At the DFT-r2SCAN level, VFeZn in I4mm shows a mean net atomic charge of V from Bader analysis of 0.82 e, a mean net atomic charge of Fe from Bader analysis of -0.40 e and a mean net atomic charge of Zn from Bader analysis of -0.42 e.
At the DFT-r2SCAN level, Y₂Cu₇In₃ in P2/m shows a mean net atomic charge of Y from Bader analysis of 1.69 e, a mean net atomic charge of Cu from Bader analysis of -0.39 e and a mean net atomic charge of In from Bader analysis of -0.22 e.
At the r²SCAN+rVV10 level, KNaCl₂ in R3̄m shows a mean net atomic charge of K from Bader analysis of 0.84 e, a mean net atomic charge of Na from Bader analysis of 0.89 e and a mean net atomic charge of Cl from Bader analysis of -0.86 e.
At the DFT-r2SCAN level, Sr(OH)I in C2/m shows a mean net atomic charge of Sr from Bader analysis of 1.62 e, a mean net atomic charge of O from Bader analysis of -1.37 e, a mean net atomic charge of H from Bader analysis of 0.55 e and a mean net atomic charge of I from Bader analysis of -0.79 e.